DFT results

compound	space group	functional	density [g/cm³]	energy above competing phases [meV/atom]	cohesive energy [eV/atom]
monoclinic Ta6Ir2Pt5Sn7	#5	DFT-r2SCAN	12.97	13	6.19